Formula & Symmetry & Functional & Result \\
\hline
AsPSe$_{3}$ & No. 14 & r2SCAN+D4 & density 4.18 g/cm3; energy above the lowest-energy combination of other phases 45 meV atom⁻¹ \\
CaNdGa$_{3}$O$_{7}$ & No. 4 & HSE06 & density 5.11 g/cm3; energy above the lowest-energy combination of other phases 10 meV atom⁻¹ \\
Na$_{4}$Pt$_{6}$Ga$_{7}$ & No. 229 & r2SCAN & density 10.11 g/cm3; cohesion energy 3.81 eV atom⁻¹; density of states at the Fermi level 0.396 per eV per atom \\
Hf$_{3}$Cu$_{2}$Ag & No. 129 & r2SCAN & density 12.08 g/cm3; cohesion energy 5.02 eV atom⁻¹; density of states at the Fermi level 0.633 per eV per atom \\
Cu$_{4}$NiGa$_{3}$Te$_{8}$ & No. 3 & r2SCAN & density 6.05 g/cm3; energy above the lowest-energy combination of other phases 134 meV atom⁻¹; cohesion energy 3.10 eV atom⁻¹; density of states at the Fermi level 0.38 per eV per atom \\
Y$_{5}$MgAl$_{3}$ & No. 193 & r2SCAN & density 3.94 g/cm3; energy above the lowest-energy combination of other phases 29 meV atom⁻¹; cohesion energy 4.01 eV atom⁻¹; density of states at the Fermi level 0.80 per eV per atom \\
BaAgPO$_{4}$ & No. 62 & r2SCAN & density 5.29 g/cm3; energy above the lowest-energy combination of other phases 52 meV atom⁻¹; cohesion energy 5.18 eV atom⁻¹ \\
Sc$_{4}$AlN$_{3}$ & No. 59 & r2SCAN & density 3.83 g/cm3; energy above the lowest-energy combination of other phases 33 meV atom⁻¹; cohesion energy 5.99 eV atom⁻¹; density of states at the Fermi level 0.24 per eV per atom \\